Simulation summary

bare W(110) slab, reaction [C5H7O2]* + Ta(NMe2)5 → NMe2* + [C5H7O2]Ta(NMe2)4* (Ta(NMe2)5 = pentakis(dimethylamido)tantalum) at a full inhibitor layer of acetylacetone (enol) (bound by Hacac → C5H7O2* + ½ H2; 2.7 per nm²), lateral cell area 1.48 nm², under 10 Pa of gas
functional: transition-state theory on rev-vdW-DF2//r2SCAN+rVV10
remark: not checked against measurements; from a constrained structure, not a true saddle; with estimated vibrations
log k (base 10, k in s⁻¹) for the surface reaction from the adsorbed state at 250 °C: -42.9

a-HfO$_{2}$ (6.7 OH/nm²), reaction HfI4 → HfI4* (between the inhibitors) at a full inhibitor layer of (dimethylamino)trimethylsilane (bound by SiMe3(NMe2) + H* → SiC3H9* + C2H7N; 2.5 per nm²), less one molecule per cell,, lateral cell area 1.19 nm², under 10 Pa of gas
functional: transition-state theory on rev-vdW-DF2//r2SCAN+rVV10
remark: not checked against measurements; a higher saddle may lie on the way; a lower path may exist; from a constrained structure, not a true saddle; one patch of a glass that a learned potential made; the top may be a constrained point on the way into the layer; with estimated vibrations
log k (base 10, k in s⁻¹) for the surface reaction from the adsorbed state at 250 °C: 7.0

a-SiO$_{2}$ (4.1 OH/nm²), reaction O-H* + Hf(MeCp)2Me(OMe) → O-Hf(MeCp)2(OMe)* + CH4 (Hf(MeCp)2Me(OMe) = methoxo(methyl)bis(methylcyclopentadienyl)hafnium) at a full inhibitor layer of butylphosphonic acid (bound by BuPO3H2 + OH* → PC4H10O3* + H2O; 3.4 per nm²), lateral cell area 1.45 nm², under 10 Pa of gas
functional: transition-state theory on ωB97M-V//r2SCAN+rVV10
remark: not checked against measurements; from a constrained structure, not a true saddle; one patch of a glass that a learned potential made; the slab has a lower form; with estimated vibrations
log k (base 10, k in s⁻¹) for the surface reaction from the adsorbed state at 250 °C: -31.1

amorphous Si3N4 with 4.3 NH2 and 4.3 NH per nm², reaction [C2H3O2]* + MoCl5 → Cl* + [C2H3O2]MoCl4 at a full inhibitor layer of acetic acid (bound by AcOH + NH2* → C2H3O2* + NH3; 4.3 per nm²), less one molecule per cell,, 1.16 nm² cell, gas at 10 Pa
functional: transition-state theory on optB88-vdW//r2SCAN+rVV10
remark: not checked against measurements; its edge-sharing tetrahedra may be unusually reactive; one patch of a glass that a learned potential made; the slab has a lower form; with estimated vibrations
log k (base 10, k in s⁻¹) for the surface reaction from the adsorbed state at 400 °C: -3.0

bare TiN(100) slab, reaction Ru(tmm)(CO)3 → RuC7H6O3* (in which its C bonds to the surface's N; Ru(tmm)(CO)3 = tricarbonyl(trimethylenemethane)ruthenium), lateral cell area 1.16 nm², under 10 Pa of gas
functional: transition-state theory on optB88-vdW//r2SCAN+rVV10
remark: r2SCAN+rVV10 missed its lab check on sticking probabilities
log k (base 10, k in s⁻¹) for the surface reaction from the adsorbed state at 250 °C: 7.2

amorphous Al2O3 with 7.2 OH per nm², reaction MoCl5 → MoCl4* + Cl* at a full inhibitor layer of hexanethiol (bound by HexSH + OH* → C6H13S* + H2O; 4.5 per nm²), less one molecule per cell,, 1.11 nm² cell, gas at 10 Pa
functional: transition-state theory on rev-vdW-DF2//r2SCAN+rVV10
remark: not checked against measurements; one patch of a glass that a learned potential made; the slab has a lower form; the top may be a constrained point on the way into the layer; with estimated vibrations
log k (base 10, k in s⁻¹) for the surface reaction from the adsorbed state at 400 °C: 4.3

Cu2O(100) with 5.6 bridging OH per nm² (a model of copper's native oxide), reaction Mo(NtBu)2(NMe2)2 → Mo(NtBu)2(NMe2)* + NMe2* (with further changes of bonds; Mo(NtBu)2(NMe2)2 = bis(tert-butylimido)bis(dimethylamido)molybdenum), 1.43 nm² cell, gas at 10 Pa
functional: transition-state theory on rev-vdW-DF2//r2SCAN+rVV10
remark: this method missed its lab check on sticking probabilities; a lower path may exist; with estimated vibrations
log k (base 10, k in s⁻¹) for the surface reaction from the adsorbed state at 250 °C: 0.6

bare Mo(110), reaction [C6H12BO2]* + MoCl5 → Cl* + [C6H12BO2]MoCl4* at a full inhibitor layer of pinacolborane (bound by HBpin → BC6H12O2* + ½ H2; 2.6 per nm²), 1.54 nm² cell, gas at 10 Pa
functional: transition-state theory on optB88-vdW//r2SCAN+rVV10
remark: not checked against measurements; each molecule is taken to wait as the bound ion; from a constrained structure, not a true saddle; the adsorbed precursor is ionized, so this holds only at about one per cell; with estimated vibrations
log k (base 10, k in s⁻¹) for the surface reaction from the adsorbed state at 400 °C: -16.2

bare Cu(111) slab, reaction Hf(NEtMe)4 → C12H31HfN4* + H* (by C-H scission; Hf(NEtMe)4 = tetrakis(ethylmethylamido)hafnium) at a full inhibitor layer of ethanol (bound by EtOH → C2H5O* + ½ H2; 4.7 per nm²), lateral cell area 1.48 nm², under 10 Pa of gas
functional: transition-state theory on optB88-vdW//r2SCAN+rVV10
remark: not checked against measurements; an unconfirmed saddle; the inhibitors move aside, over an unknown barrier; with estimated vibrations
log k (base 10, k in s⁻¹) for the surface reaction from the adsorbed state at 250 °C: -3.4

bare Ru(0001) slab, reaction Ru(chd)(CO)3 → Ru(chd)(CO)3* (between the inhibitors; Ru(chd)(CO)3 = tricarbonyl(1,3-cyclohexadiene)ruthenium) at a full inhibitor layer of ethanol (bound by EtOH → C2H5O* + ½ H2; 5.7 per nm²), less one molecule per cell,, lateral cell area 1.57 nm², under 10 Pa of gas
functional: transition-state theory on optB88-vdW//r2SCAN+rVV10
remark: not checked against measurements; from a constrained structure, not a true saddle; the top may be a constrained point on the way into the layer; with estimated vibrations
log k (base 10, k in s⁻¹) for the surface reaction from the adsorbed state at 250 °C: -0.8

amorphous TiO2 with 4.1 OH per nm², reaction MoCl5 → MoCl4* + Cl* at a full inhibitor layer of acetylacetone (enol) (bound by Hacac + OH* → C5H7O2* + H2O; 2.0 per nm²), less one molecule per cell,, 1.46 nm² cell, gas at 10 Pa
functional: transition-state theory on optB88-vdW//r2SCAN+rVV10
remark: not checked against measurements; from a constrained structure, not a true saddle; one patch of a glass that a learned potential made; the true top may be higher; with estimated vibrations
log k (base 10, k in s⁻¹) for the surface reaction from the adsorbed state at 400 °C: 7.3

bare Co(0001) slab, reaction [C4H7O]* + Ru(EtCp)2 → EtCp* + [C4H7O]Ru(EtCp)* (Ru(EtCp)2 = bis(ethylcyclopentadienyl)ruthenium) at a full inhibitor layer of butanal (bound by butanal → C4H7O* + ½ H2; 6.1 per nm²), less one molecule per cell,, lateral cell area 1.47 nm², under 10 Pa of gas
functional: transition-state theory on rev-vdW-DF2//r2SCAN+rVV10
remark: not checked against measurements; a structure isn't fully relaxed; from a constrained structure, not a true saddle; the reference layer relaxed to a lower form; with estimated vibrations
log k (base 10, k in s⁻¹) for the surface reaction from the adsorbed state at 250 °C: -44.8

hydroxylated m-ZrO$_{2}$($\bar{1}$11), bridging OH coverage 4.5 nm⁻², reaction Hacac → acac* + H* (by O-H scission; Hacac = acetylacetone (enol)), lateral cell area 1.33 nm², under 10 Pa of gas
functional: transition-state theory on HSE06-D3(BJ)//r2SCAN+rVV10
remark: r2SCAN+rVV10 missed its lab check on sticking probabilities; a lower path may exist
log k (base 10, k in s⁻¹) for the surface reaction from the adsorbed state at 250 °C: 12.4